Relaxed structures from a DFT study of interstitial C near the interface of amorphous SiO2 on amorphous InGaZnO4

They can include metastable forms and reference structures, such as a clean host or a free molecule. Learned potentials proposed many of the starting structures, and made any amorphous part.

A periodic cell (CGa20In20O150Si35Zn20, charge +2), relaxed in r2SCAN:
246
Lattice="11 0 0 0 11 0 0 0 26.3236" pbc="T T T"
Si 9.408 9.993 0.115
O 4.87 10.441 0.07
O 1.798 7.767 0.242
O 6.936 1.86 0.277
O 7.726 9.931 0.277
O 9.919 0.448 0.461
O 4.877 3.664 0.476
Zn 8.996 2.071 0.623
O 2.144 10.513 0.682
Ga 6.394 0.188 0.776
O 2.258 2.623 0.751
In 5.574 5.759 0.836
O 6.978 7.284 1.04
O 9.639 5.656 1.079
O 10.133 8.879 1.123
C 10.931 5.427 1.151
Ga 1.079 9.021 1.564
Zn 3.63 3.538 1.956
O 0.382 4.747 2.119
In 8.71 7.494 2.15
In 1.803 1.082 2.184
O 8.803 3.073 2.261
O 4.375 5.38 2.53
O 6.202 10.999 2.559
O 2.16 8.288 2.9
O 0.687 10.408 3.016
Ga 10.296 3.534 3.142
O 5.787 2.918 3.186
Zn 5.003 9.52 3.197
O 3.475 10.776 3.204
O 0.373 2.107 3.391
O 10.345 7.179 3.355
O 3.063 2.432 3.456
Zn 3.392 6.918 3.505
Zn 7.612 2.427 3.594
Ga 5.551 4.637 3.841
O 7.955 8.6 3.82
In 4.878 1.197 4.011
O 7.057 5.664 4.001
Ga 2.141 9.784 4.078
Zn 7.39 10.379 4.142
O 4.933 7.929 4.192
O 8.512 0.883 4.436
Zn 0.433 5.949 4.363
In 10.644 0.638 4.713
O 10.142 4.441 4.742
O 2.286 5.917 4.716
Zn 6.687 7.405 4.969
In 9.729 8.272 4.992
O 5.688 10.548 5.079
Ga 2.525 2.237 5.254
O 1.775 0.564 5.364
O 4.737 4.654 5.479
O 7.193 3.113 5.591
In 8.208 4.976 5.669
O 2.622 8.998 5.679
O 10.743 9.832 5.789
O 4.274 1.953 5.944
O 8.49 7.005 6.108
Zn 4.719 9.11 6.067
Ga 3.074 5.059 6.181
O 0.129 7.007 6.159
O 1.851 3.588 6.325
O 10.2 1.826 6.441
In 8.071 1.389 6.561
Zn 10.844 3.655 6.55
Ga 1.775 7.649 6.627
Ga 5.534 3.465 6.756
O 6.097 7.907 6.949
O 8.161 10.35 7.035
In 1.925 10.539 7.259
O 9.429 4.795 7.439
O 2.911 6.421 7.372
O 6.64 4.875 7.604
Ga 9.938 6.67 7.628
Ga 4.474 0.928 7.711
O 6.139 1.742 7.656
Zn 10 9.883 7.66
O 4.126 10.126 7.655
Ga 7.462 8.827 7.824
O 4.029 3.943 7.948
O 2.699 1.324 8.119
O 1.529 8.663 8.215
Zn 5.672 6.559 8.404
O 9.18 8.211 8.38
O 0.28 -0.001 8.528
O 8.506 2.228 8.533
Ga 2.405 3.085 8.46
Zn 10.395 1.688 8.564
Ga 7.923 4.026 8.716
O 0.552 3.316 8.753
O 0.33 6.211 8.839
In 2.279 6.96 9.428
Ga 6.686 1.47 9.515
O 4.333 7.603 9.47
O 6.815 9.249 9.51
O 4.927 0.726 9.726
Ga 10.753 4.714 9.707
In 4.708 9.591 9.793
O 6.574 3.313 9.948
Zn 4.787 4.088 9.896
O 8.925 4.896 10.014
Zn 0.892 9.651 10.058
O 3.083 3.025 10.262
O 6.297 6.142 10.418
O 3.471 5.547 10.593
O 2.805 10.118 10.77
O 7.63 0.699 10.865
In 8.333 9.619 10.911
O 10.279 10.347 10.898
In 3.1 1.126 11.038
O 1.382 7.992 11.103
Ga 7.913 5.862 11.285
Ga 4.776 6.718 11.333
O 9.761 2.497 11.426
O 0.536 4.976 11.352
Zn 2.35 4.261 11.564
O 8.951 7.327 11.672
Ga 10.565 0.886 11.907
In 7.743 2.628 11.89
O 1.253 1.62 12.009
O 4.775 8.512 12.001
O 5.695 2.492 12.35
In 0.146 6.91 12.385
Zn 10.567 3.827 12.624
O 7.58 4.631 12.608
In 2.705 8.928 12.752
O 7.587 9.492 12.847
O 3.592 1.099 13.093
O 4.581 5.725 13.064
O 2.2 6.868 13.401
O 9.917 0.049 13.478
Si 5.105 1.526 13.548
O 2.471 4.173 13.485
Ga 5.774 9.189 13.514
O 10.216 5.495 13.639
Zn 8.527 7.915 13.572
O 5.934 0.13 13.668
O 10.422 8.39 13.728
O 1.376 10.172 13.744
Zn 7.909 0.183 13.866
In 5.946 4.22 13.933
Si 3.136 5.631 13.904
In 1.907 2.048 14.039
O 8.223 2.106 14.053
O 10.858 2.689 14.154
Si 10.858 9.884 14.18
O 6.645 7.717 14.359
O 4.103 9.181 14.49
O 5.095 2.527 14.791
Si 9.48 2.562 15.012
Si 9.775 5.471 15.199
O 8.669 6.664 15.412
O 3.488 5.65 15.479
O 9.12 4.044 15.573
O 6.383 5.291 15.564
Si 7.016 6.731 15.612
O 10.451 10.03 15.755
O 2.094 2.033 16.017
O 0.076 5.737 16.105
Si 4.085 9.665 16.059
O 9.757 1.558 16.243
O 5.436 10.531 16.254
O 2.787 10.525 16.442
O 7.951 10.757 16.398
Si 9.554 0.011 16.669
Si 3.647 5.112 17.007
O 6.667 7.446 17.014
Si 2.508 0.98 17.137
O 4.431 3.725 17.06
O 4.214 8.438 17.088
Si 6.565 0.157 17.2
O 6.358 1.755 17.338
O 2.141 4.974 17.602
Si 0.638 5.558 17.598
Si 5.015 2.497 17.9
Si 5.283 7.501 17.857
O 3.843 1.385 17.984
O 4.512 6.095 17.969
O 1.335 0.832 18.239
O 9.929 10.775 18.214
O 0.635 7.037 18.268
O 10.665 4.584 18.455
O 6.56 10.513 18.686
Si 10.972 0.695 19.06
O 10.193 2.096 19.26
O 5.768 8.069 19.307
O 5.431 3.047 19.381
O 2.68 8.164 19.572
Si 10.425 3.61 19.712
Si 1.236 7.434 19.697
Si 5.957 9.595 19.862
O 3.174 4.028 20.301
O 4.45 9.997 20.328
O 0.3 0.062 20.506
O 0.252 8.436 20.499
Si 4.742 3.828 20.593
O 9.151 4.124 20.599
O 1.452 6.095 20.573
O 0.693 3.604 20.713
O 5.332 5.328 20.828
Si 3.422 8.864 20.834
Si 1.876 4.623 21.028
O 6.844 9.719 21.203
Si 0.701 9.753 21.342
O 4.136 7.67 21.709
O 2.28 9.618 21.698
O 4.908 2.981 21.973
Si 5.144 6.437 21.979
Si 8.818 3.901 22.151
O 6.619 7 22.276
O 7.497 3.022 22.354
O 2.143 4.725 22.63
Si 6.86 10.337 22.711
O 6.125 0.779 22.752
O 9.053 8.019 22.752
O 10.963 9.811 22.77
Si 6.107 2.375 22.863
O 10.062 3.202 22.924
O 8.577 5.347 22.93
O 8.441 10.596 23.041
Si 7.981 6.873 23.08
O 4.585 5.635 23.32
Si 9.531 9.459 23.37
Si 3.137 5.111 23.813
O 6.237 9.354 23.819
O 5.86 2.818 24.409
Si 10.653 3.448 24.404
O 10.85 5.083 24.613
O 2.539 6.444 24.643
O 0.922 2.517 24.742
O 7.735 6.926 24.707
O 3.11 3.867 24.856
O 3.153 9.263 24.91
O 9.697 9.35 24.978
O 3.142 1.079 25.135
Si 2.388 2.507 25.442
In 8.806 5.266 25.419
O 9.423 3.213 25.456
Si 3.065 7.768 25.536
In 6.451 8.449 25.603
Si 3.325 10.611 25.848
Si 6.156 3.148 25.948
Zn 0.95 6.056 25.911
O 7.019 4.537 26.123
O 4.567 7.339 26.062

A periodic cell (CGa20In20O150Si35Zn20, charge +2), relaxed in r2SCAN:
246
Lattice="11 0 0 0 11 0 0 0 26.3236" pbc="T T T"
Si 9.353 9.948 0.113
O 7.675 9.926 0.192
O 6.935 1.877 0.304
O 1.627 7.811 0.359
O 9.878 0.385 0.516
O 4.836 3.635 0.485
Zn 9.002 2.037 0.608
Ga 6.396 0.192 0.745
O 2.197 2.671 0.743
O 2.29 10.666 0.693
In 5.466 5.763 0.801
C 10.845 5.42 1.148
O 9.545 5.628 1.111
O 6.839 7.306 1.056
O 9.928 8.79 1.156
Zn 3.563 3.514 1.951
Ga 0.702 8.564 1.983
In 1.788 0.998 2.142
O 0.339 4.739 2.095
In 8.587 7.404 2.147
O 8.827 3.023 2.266
O 6.201 10.927 2.524
O 4.379 5.321 2.55
O 2.213 8.173 3.006
Ga 10.331 3.468 3.126
O 0.654 10.245 3.075
O 5.824 2.85 3.188
O 10.548 7.318 3.187
Zn 5.016 9.449 3.186
O 3.508 10.704 3.242
O 0.383 2.018 3.358
O 3.069 2.361 3.442
Zn 7.641 2.356 3.584
Zn 3.475 6.837 3.583
Ga 5.596 4.577 3.812
O 8.008 8.538 3.823
In 4.895 1.143 4.002
O 7.105 5.627 3.952
Ga 2.187 9.729 4.09
Zn 7.408 10.328 4.081
O 4.994 7.888 4.238
Zn 0.5 5.94 4.314
O 8.534 0.815 4.438
In 10.665 0.58 4.723
O 10.204 4.447 4.69
O 2.331 5.816 4.734
Zn 6.735 7.351 5.007
In 9.794 8.25 4.952
O 5.751 10.519 5.082
Ga 2.547 2.19 5.241
O 1.784 0.523 5.368
O 4.792 4.621 5.463
O 7.232 3.072 5.579
In 8.251 4.916 5.63
O 2.665 8.973 5.709
O 10.743 9.795 5.83
O 4.293 1.911 5.937
O 8.556 6.945 6.02
O 0.172 6.979 6.103
Zn 4.773 9.093 6.076
Ga 3.129 4.998 6.216
O 1.878 3.531 6.337
O 10.213 1.812 6.421
Zn 10.881 3.63 6.53
In 8.088 1.349 6.556
Ga 1.813 7.613 6.629
Ga 5.573 3.437 6.745
O 6.155 7.879 6.972
O 8.186 10.354 7.133
In 1.955 10.505 7.265
O 9.461 4.76 7.404
O 2.95 6.393 7.377
O 6.667 4.853 7.591
Ga 9.969 6.627 7.58
Ga 4.498 0.907 7.711
O 6.157 1.732 7.652
Zn 10.028 9.835 7.697
O 4.17 10.101 7.665
O 4.04 3.922 7.92
Ga 7.483 8.819 7.872
O 2.724 1.289 8.135
O 1.535 8.631 8.209
O 9.196 8.145 8.342
Ga 2.414 3.054 8.444
Zn 5.696 6.547 8.42
Zn 10.409 1.663 8.549
O 8.524 2.212 8.53
O 0.308 10.979 8.533
Ga 7.943 4.009 8.707
O 0.564 3.287 8.756
O 0.364 6.174 8.792
In 2.293 6.948 9.429
Ga 6.713 1.463 9.511
O 4.345 7.6 9.48
O 6.839 9.214 9.559
O 4.953 0.717 9.73
Ga 10.771 4.701 9.694
In 4.73 9.585 9.816
O 6.59 3.306 9.941
Zn 4.8 4.078 9.89
O 8.941 4.911 9.986
Zn 0.906 9.656 10.07
O 3.096 3.022 10.247
O 6.303 6.129 10.415
O 3.487 5.537 10.591
O 2.817 10.117 10.782
O 7.639 0.7 10.878
O 10.288 10.358 10.901
In 3.11 1.127 11.034
In 8.342 9.633 10.959
O 1.386 7.992 11.095
O 0.542 4.988 11.341
Ga 7.928 5.864 11.271
Ga 4.785 6.717 11.334
O 9.762 2.511 11.425
Zn 2.354 4.255 11.555
O 8.95 7.336 11.68
Ga 10.568 0.902 11.909
In 7.744 2.628 11.896
O 1.26 1.63 12.003
O 4.786 8.514 12.008
O 5.693 2.51 12.349
In 0.15 6.924 12.386
Zn 10.565 3.846 12.617
O 7.592 4.638 12.6
In 2.708 8.938 12.759
O 7.599 9.499 12.892
O 3.593 1.115 13.092
O 4.585 5.732 13.067
O 2.205 6.878 13.398
O 9.917 0.065 13.478
Si 5.106 1.54 13.547
O 2.471 4.182 13.477
Ga 5.776 9.199 13.525
O 10.22 5.512 13.639
Zn 8.527 7.907 13.591
O 5.935 0.144 13.657
O 10.424 8.403 13.731
O 1.375 10.183 13.75
Zn 7.905 0.193 13.916
In 5.956 4.23 13.931
Si 3.137 5.638 13.903
In 1.907 2.061 14.037
O 8.222 2.121 14.056
O 10.859 2.709 14.144
Si 10.855 9.898 14.185
O 6.625 7.719 14.372
O 4.098 9.209 14.489
O 5.101 2.538 14.793
Si 9.482 2.583 15.005
Si 9.774 5.488 15.197
O 8.661 6.678 15.405
O 3.479 5.657 15.48
O 9.118 4.062 15.567
O 6.385 5.291 15.57
Si 7.005 6.736 15.621
O 10.434 10.048 15.759
O 2.085 2.045 16.016
O 0.068 5.755 16.108
Si 4.079 9.694 16.059
O 9.766 1.584 16.237
O 5.422 10.576 16.248
O 2.775 10.54 16.45
O 7.937 10.806 16.377
Si 9.544 0.043 16.667
Si 3.63 5.128 17.013
O 6.665 7.442 17.028
Si 2.491 0.997 17.142
O 4.417 3.742 17.073
O 4.224 8.462 17.077
Si 6.552 0.191 17.2
O 6.34 1.785 17.372
O 2.123 4.985 17.605
Si 0.629 5.593 17.604
Si 4.989 2.519 17.93
Si 5.275 7.518 17.862
O 3.821 1.403 17.996
O 4.488 6.12 17.972
O 1.311 0.848 18.238
O 0.651 7.087 18.239
O 9.895 10.827 18.218
O 10.638 4.654 18.483
O 6.564 10.518 18.671
Si 10.947 0.742 19.063
O 10.197 2.158 19.259
O 5.75 8.093 19.31
O 5.38 3.073 19.416
O 2.676 8.25 19.545
Si 10.382 3.673 19.734
Si 1.248 7.491 19.668
Si 5.957 9.618 19.86
O 3.098 3.982 20.348
O 4.46 10.047 20.332
O 0.253 0.105 20.51
O 1.498 6.15 20.529
O 0.246 8.473 20.473
Si 4.672 3.828 20.637
O 9.084 4.154 20.606
O 0.615 3.706 20.774
Si 3.405 8.934 20.826
O 5.211 5.344 20.875
Si 1.841 4.682 21.054
O 6.861 9.747 21.188
Si 0.669 9.789 21.331
O 4.097 7.731 21.701
O 2.254 9.689 21.677
O 4.861 2.98 22.012
Si 5.078 6.487 22
Si 8.756 3.914 22.159
O 6.58 7.004 22.241
O 7.449 3.013 22.343
O 2.102 4.845 22.651
Si 6.829 10.325 22.715
O 6.095 0.77 22.77
O 9.017 8.002 22.779
O 10.92 9.81 22.751
Si 6.071 2.366 22.881
O 10.002 3.218 22.932
O 8.493 5.346 22.963
Si 7.908 6.888 23.1
O 8.399 10.573 23.104
O 4.52 5.755 23.383
Si 9.509 9.441 23.391
O 6.172 9.3 23.757
Si 3.064 5.235 23.862
O 5.854 2.817 24.427
Si 10.616 3.47 24.403
O 10.773 5.114 24.604
O 0.912 2.571 24.714
O 2.428 6.546 24.704
O 7.634 6.942 24.723
O 3.056 3.982 24.892
O 3.058 9.316 24.963
O 9.732 9.323 24.991
O 3.186 1.19 25.076
Si 2.374 2.576 25.438
In 8.731 5.267 25.397
O 9.403 3.219 25.474
In 6.298 8.49 25.599
Si 2.909 7.861 25.66
Si 3.346 10.716 25.815
Zn 0.846 6.096 25.908
Si 6.13 3.145 25.969
O 6.967 4.55 26.149
O 4.417 7.397 26.167
O 4.934 10.467 26.241

A periodic cell (CGa20In20O150Si35Zn20, charge +1, net moment 1 μB), relaxed in r2SCAN:
246
Lattice="11 0 0 0 11 0 0 0 26.3236" pbc="T T T"
O 7.638 10.006 0.145
Si 9.318 10.05 0.12
O 6.811 1.945 0.328
O 1.532 7.821 0.296
O 9.814 0.492 0.538
O 4.715 3.738 0.511
Zn 8.881 2.109 0.622
Ga 6.332 0.235 0.715
O 2.229 10.643 0.676
O 2.169 2.621 0.755
In 5.362 5.855 0.841
O 6.626 7.503 1.144
O 9.902 8.903 1.167
C 0.879 5.002 1.438
O 10.675 4.555 1.532
Ga 0.705 8.542 1.937
Zn 3.372 3.659 2.006
In 8.575 7.421 1.992
In 1.782 0.979 2.141
O 8.703 3.022 2.314
O 1.62 4.895 2.468
O 6.189 10.885 2.49
O 4.413 5.358 2.636
Ga 10.299 3.439 3.033
O 10.603 7.227 3.046
O 2.25 8.138 2.951
Zn 5.016 9.377 3.001
O 0.672 10.198 3.064
O 5.813 2.791 3.206
O 3.532 10.653 3.209
O 0.324 1.972 3.299
O 3.056 2.323 3.441
Zn 7.611 2.269 3.629
Zn 3.52 6.844 3.615
O 8.06 8.487 3.739
Ga 5.616 4.512 3.81
In 4.883 1.09 3.992
O 7.099 5.582 3.955
Zn 7.402 10.251 4.024
Ga 2.21 9.679 4.051
Zn 0.644 5.854 4.199
O 5.043 7.946 4.226
O 8.529 0.738 4.436
O 10.264 4.436 4.601
In 10.659 0.535 4.691
In 9.856 8.142 4.837
O 2.398 6.071 4.992
Zn 6.776 7.329 4.958
O 5.851 10.591 5.139
Ga 2.544 2.163 5.235
O 1.768 0.502 5.356
O 4.79 4.554 5.459
In 8.311 4.884 5.55
O 7.26 3.048 5.594
O 2.698 8.963 5.677
O 10.692 9.736 5.761
O 4.279 1.867 5.938
O 8.572 6.918 5.962
Zn 4.835 9.126 6.017
O 0.187 6.929 6.06
O 1.879 3.538 6.294
Ga 3.195 4.953 6.318
O 10.204 1.787 6.386
In 8.069 1.277 6.531
Zn 10.888 3.601 6.461
Ga 1.917 7.474 6.494
Ga 5.607 3.4 6.732
O 6.168 7.862 6.953
O 8.205 10.347 7.249
In 1.976 10.428 7.226
O 9.467 4.72 7.354
O 3.074 6.375 7.463
Ga 10.005 6.591 7.525
O 6.154 1.707 7.642
O 6.637 4.83 7.601
Zn 10.062 9.737 7.637
O 4.195 10.073 7.646
Ga 4.492 0.884 7.682
O 4.027 3.86 7.913
Ga 7.5 8.767 7.873
O 2.716 1.236 8.138
O 1.533 8.55 8.114
O 9.207 8.073 8.326
Zn 5.627 6.539 8.37
Zn 10.41 1.603 8.47
O 8.522 2.18 8.508
Ga 2.407 2.996 8.464
O 0.317 10.915 8.486
Ga 7.949 3.986 8.662
O 0.563 3.224 8.757
O 0.383 6.105 8.751
In 2.279 6.949 9.398
Ga 6.734 1.439 9.482
O 4.344 7.604 9.514
O 6.845 9.152 9.566
O 4.965 0.699 9.726
Ga 10.771 4.655 9.67
In 4.745 9.582 9.795
O 6.601 3.279 9.93
Zn 4.816 4.079 9.88
O 8.939 4.884 9.954
Zn 0.908 9.646 10.024
O 3.11 3.004 10.253
O 6.277 6.085 10.401
O 3.479 5.528 10.579
O 2.817 10.102 10.774
O 7.639 0.685 10.876
In 8.351 9.621 10.927
O 10.293 10.351 10.877
In 3.125 1.108 11.028
O 1.365 7.988 11.066
Ga 7.917 5.845 11.227
O 0.531 4.969 11.324
Ga 4.774 6.716 11.315
O 9.759 2.507 11.42
Zn 2.352 4.254 11.54
O 8.943 7.311 11.659
Ga 10.57 0.897 11.876
In 7.735 2.635 11.857
O 1.265 1.613 11.991
O 4.777 8.505 12.024
O 5.691 2.512 12.346
In 0.134 6.912 12.351
Zn 10.552 3.843 12.608
O 7.597 4.638 12.585
In 2.701 8.931 12.743
O 7.588 9.484 12.858
O 3.595 1.114 13.093
O 4.579 5.731 13.066
O 9.92 0.059 13.448
O 2.195 6.875 13.376
Si 5.108 1.542 13.546
O 2.465 4.182 13.468
Ga 5.766 9.199 13.522
O 5.935 0.142 13.646
O 10.22 5.508 13.631
Zn 8.512 7.891 13.563
O 10.407 8.393 13.7
Zn 7.909 0.196 13.819
O 1.367 10.161 13.754
In 5.959 4.233 13.915
Si 3.129 5.639 13.893
In 1.902 2.064 14.017
O 8.219 2.112 14.031
O 10.855 2.704 14.136
Si 10.839 9.884 14.163
O 6.631 7.738 14.386
O 4.092 9.219 14.499
O 5.113 2.541 14.791
Si 9.474 2.568 14.987
Si 9.767 5.474 15.186
O 8.658 6.666 15.402
O 9.104 4.048 15.547
O 3.453 5.675 15.476
O 6.37 5.301 15.558
Si 7.005 6.74 15.625
O 10.389 10.027 15.73
O 2.103 2.063 15.994
O 0.059 5.729 16.104
Si 4.075 9.718 16.063
O 9.756 1.567 16.218
O 5.401 10.624 16.245
O 7.914 10.806 16.422
O 2.765 10.556 16.465
Si 9.524 0.028 16.657
Si 3.618 5.155 17.011
O 6.671 7.439 17.038
Si 2.489 1.024 17.135
O 4.405 3.769 17.067
O 4.242 8.497 17.095
Si 6.529 0.22 17.214
O 6.331 1.817 17.384
O 2.115 5.012 17.616
Si 0.603 5.578 17.608
Si 4.979 2.555 17.935
Si 5.283 7.538 17.873
O 3.811 1.436 18
O 4.482 6.146 17.966
O 1.297 0.904 18.217
O 0.583 7.073 18.241
O 9.916 10.802 18.198
O 10.627 4.616 18.474
O 6.5 10.555 18.689
Si 10.939 0.747 19.044
O 10.14 2.135 19.247
O 5.758 8.113 19.322
O 5.364 3.121 19.416
O 2.616 8.188 19.563
Si 10.376 3.641 19.736
Si 1.163 7.473 19.68
Si 5.902 9.648 19.877
O 4.379 10.023 20.308
O 3.136 4.124 20.373
O 0.274 0.114 20.484
O 0.176 8.489 20.46
Si 4.705 3.9 20.649
O 9.116 4.149 20.633
O 1.345 6.13 20.553
O 0.662 3.617 20.714
Si 3.353 8.893 20.828
O 5.317 5.389 20.887
Si 1.8 4.681 21.058
O 6.774 9.832 21.217
Si 0.627 9.793 21.323
O 4.073 7.711 21.699
O 2.204 9.641 21.685
O 4.876 3.042 22.017
Si 5.083 6.497 22.038
Si 8.764 3.997 22.199
O 7.467 3.072 22.393
O 6.529 7.069 22.406
O 2.007 4.832 22.659
O 10.864 9.861 22.727
Si 6.777 10.406 22.749
O 6.074 0.865 22.845
Si 6.073 2.465 22.934
O 8.506 5.437 22.913
O 8.96 8.064 22.862
O 10.028 3.364 22.996
O 8.354 10.634 23.111
Si 7.902 6.906 23.21
O 4.457 5.708 23.354
Si 9.469 9.51 23.414
Si 2.998 5.227 23.846
O 6.097 9.395 23.786
O 5.818 2.967 24.461
Si 10.49 3.583 24.524
O 2.385 6.565 24.649
O 0.763 2.643 24.84
O 7.623 6.956 24.831
O 2.958 3.981 24.887
O 10.694 5.207 24.856
O 2.98 9.345 24.914
O 3.059 1.196 25.033
O 9.742 9.453 25.003
Si 2.272 2.581 25.454
O 9.204 3.324 25.495
Si 2.821 7.89 25.605
In 6.239 8.535 25.595
Si 3.267 10.733 25.785
In 8.772 5.429 25.885
Si 6.038 3.252 26.03
Zn 1.031 5.931 26.041
O 4.318 7.44 26.14
O 4.855 10.513 26.226
O 6.896 4.638 26.298

A periodic cell (CGa20In20O150Si35Zn20), relaxed in r2SCAN:
246
Lattice="11 0 0 0 11 0 0 0 26.3236" pbc="T T T"
O 7.644 10.073 0.111
Si 9.327 10.113 0.162
O 6.784 2.025 0.335
O 1.475 7.872 0.254
O 4.64 3.755 0.512
O 9.807 0.568 0.58
Zn 8.853 2.175 0.632
Ga 6.351 0.302 0.717
O 2.259 10.663 0.702
O 2.111 2.644 0.762
In 5.29 5.959 0.851
O 9.907 8.993 1.227
O 6.258 7.836 1.329
C 0.949 4.981 1.449
O 10.768 4.486 1.537
In 8.577 7.389 1.907
Ga 0.73 8.524 1.948
Zn 3.399 3.614 2.028
In 1.702 1.001 2.103
O 8.695 3.088 2.336
O 1.701 4.887 2.476
O 6.301 10.881 2.481
Zn 5.227 9.097 2.63
O 4.463 5.351 2.667
O 2.35 8.062 2.863
Ga 10.309 3.438 3.046
O 10.712 7.233 3.049
O 0.795 10.175 3.075
O 5.822 2.725 3.208
O 3.798 10.428 3.202
O 0.316 1.964 3.323
O 3.083 2.193 3.387
Zn 7.635 2.21 3.603
Zn 3.631 6.854 3.68
O 8.104 8.412 3.696
Ga 5.654 4.448 3.803
In 4.966 0.956 3.978
O 7.111 5.532 3.995
Ga 2.376 9.587 3.954
Zn 7.48 10.191 3.951
Zn 0.724 5.856 4.162
O 5.132 8.007 4.283
O 8.606 0.695 4.369
O 10.319 4.442 4.605
In 10.712 0.493 4.706
In 9.902 8.088 4.804
O 2.459 6.059 5.002
Zn 6.827 7.283 4.964
Ga 2.596 2.125 5.195
O 6.139 10.713 5.286
O 1.799 0.488 5.354
O 4.796 4.488 5.444
In 8.353 4.831 5.539
O 7.287 3.001 5.584
O 2.7 8.94 5.648
O 10.624 9.709 5.774
O 4.308 1.8 5.904
O 8.625 6.871 5.957
Zn 4.977 9.183 5.95
O 0.237 6.907 6.063
O 1.91 3.493 6.264
Ga 3.22 4.911 6.322
In 7.992 1.143 6.445
O 10.174 1.753 6.368
Zn 10.912 3.545 6.427
Ga 1.971 7.447 6.482
Ga 5.642 3.364 6.711
O 6.224 7.843 6.973
In 2.014 10.394 7.187
O 9.495 4.675 7.354
O 3.119 6.339 7.47
Ga 10.036 6.554 7.499
O 8.228 10.374 7.478
O 6.157 1.703 7.639
O 6.646 4.797 7.598
O 4.251 10.042 7.594
Ga 4.519 0.857 7.659
Zn 10.091 9.697 7.662
O 4.039 3.814 7.904
Ga 7.539 8.724 7.918
O 1.583 8.527 8.113
O 2.756 1.185 8.16
Zn 5.622 6.518 8.346
O 9.246 8.023 8.338
Zn 10.39 1.553 8.401
O 8.513 2.135 8.487
Ga 2.421 2.948 8.453
O 0.363 10.893 8.463
Ga 7.97 3.944 8.635
O 0.578 3.174 8.742
O 0.406 6.064 8.742
Ga 6.803 1.398 9.448
In 2.29 6.915 9.391
O 4.352 7.579 9.521
Ga 10.784 4.609 9.647
O 6.855 9.045 9.616
O 5.017 0.652 9.719
In 4.768 9.553 9.764
O 6.624 3.24 9.926
Zn 4.839 4.051 9.857
O 8.949 4.846 9.945
Zn 0.944 9.627 9.989
O 3.13 2.978 10.248
O 6.271 6.033 10.399
O 3.485 5.501 10.578
O 2.842 10.075 10.769
O 7.663 0.655 10.891
In 8.374 9.59 10.915
O 10.316 10.317 10.852
In 3.159 1.079 11.004
O 1.373 7.97 11.058
Ga 7.922 5.816 11.204
O 0.537 4.941 11.31
Ga 4.778 6.691 11.309
O 9.767 2.49 11.409
Zn 2.36 4.225 11.528
O 8.949 7.277 11.654
Ga 10.58 0.875 11.834
In 7.736 2.632 11.824
O 1.28 1.576 11.97
O 4.77 8.468 12.043
In 0.132 6.89 12.328
O 5.699 2.5 12.351
Zn 10.556 3.825 12.594
O 7.607 4.625 12.582
In 2.698 8.911 12.732
O 7.584 9.449 12.841
O 3.604 1.099 13.083
O 4.578 5.706 13.072
O 9.927 0.042 13.414
O 2.19 6.853 13.368
Si 5.114 1.526 13.545
O 2.462 4.16 13.462
Ga 5.759 9.182 13.522
O 5.939 0.122 13.635
O 10.227 5.49 13.624
Zn 8.506 7.863 13.555
Zn 7.914 0.189 13.719
O 10.402 8.373 13.685
O 1.365 10.135 13.767
In 5.965 4.213 13.907
Si 3.123 5.618 13.888
In 1.899 2.034 13.993
O 8.218 2.091 14.005
O 10.856 2.687 14.126
Si 10.828 9.866 14.149
O 6.624 7.739 14.408
O 4.082 9.227 14.507
O 5.121 2.52 14.794
Si 9.468 2.548 14.963
Si 9.758 5.453 15.172
O 8.649 6.644 15.392
O 9.09 4.027 15.524
O 3.427 5.671 15.477
O 6.356 5.29 15.553
Si 6.996 6.725 15.631
O 10.344 10.013 15.709
O 2.108 2.049 15.972
O 0.04 5.703 16.105
Si 4.063 9.729 16.068
O 9.743 1.553 16.201
O 5.371 10.662 16.248
O 2.746 10.546 16.498
O 7.887 10.808 16.46
Si 9.497 0.02 16.649
Si 3.592 5.163 17.013
Si 2.472 1.031 17.137
O 4.379 3.776 17.067
O 6.673 7.41 17.057
O 4.258 8.508 17.095
Si 6.5 0.238 17.228
O 6.31 1.837 17.41
O 2.091 5.022 17.627
Si 0.573 5.572 17.613
Si 4.953 2.571 17.95
Si 5.28 7.538 17.882
O 3.786 1.45 18.012
O 4.459 6.155 17.967
O 1.267 0.954 18.212
O 0.535 7.074 18.231
O 9.915 10.805 18.185
O 10.597 4.614 18.483
O 6.448 10.569 18.7
Si 10.91 0.77 19.038
O 10.087 2.144 19.257
O 5.744 8.121 19.332
O 5.326 3.153 19.426
O 2.559 8.19 19.557
Si 1.105 7.48 19.674
Si 10.334 3.65 19.756
Si 5.863 9.659 19.891
O 4.331 10.017 20.307
O 3.105 4.18 20.371
O 0.117 8.503 20.442
O 0.25 0.13 20.472
O 1.269 6.136 20.548
O 0.638 3.606 20.71
Si 4.67 3.939 20.661
O 9.095 4.185 20.662
Si 3.297 8.894 20.825
O 5.303 5.42 20.903
Si 1.752 4.695 21.058
O 6.735 9.873 21.227
Si 0.57 9.802 21.316
O 4.008 7.712 21.693
O 2.145 9.64 21.68
O 4.823 3.077 22.024
Si 5.036 6.519 22.06
Si 8.707 4.075 22.232
O 7.414 3.137 22.392
O 6.455 7.128 22.456
O 1.942 4.841 22.655
O 10.795 9.877 22.708
O 6.045 0.921 22.834
Si 6.732 10.454 22.761
Si 6.029 2.519 22.946
O 8.419 5.512 22.919
O 8.886 8.104 22.96
O 9.96 3.457 23.053
O 8.305 10.67 23.15
O 4.387 5.718 23.349
Si 7.809 6.955 23.303
Si 9.426 9.552 23.463
Si 2.919 5.269 23.844
O 6.013 9.465 23.784
O 5.77 3.012 24.471
Si 10.402 3.706 24.587
O 2.287 6.628 24.583
O 0.669 2.736 24.885
O 2.881 4.037 24.899
O 10.617 5.314 24.915
O 7.493 7.022 24.91
O 2.948 9.412 24.901
O 2.973 1.246 25.026
O 9.78 9.547 25.035
Si 2.19 2.636 25.463
Si 2.751 7.936 25.547
O 9.121 3.453 25.564
In 6.144 8.629 25.609
Si 3.25 10.793 25.778
Si 5.979 3.322 26.042
O 4.239 7.442 26.035
Zn 0.993 5.973 26.072
In 8.743 5.545 26.157
O 4.849 10.604 26.211
O 6.788 4.736 26.302
